Calculated properties

At the SevenNet-0 (machine-learned potential) level, tetragonal MnPt4Co4 intermetallic (space group I4/mmm, #139) shows a volume of 13 Å³ per atom.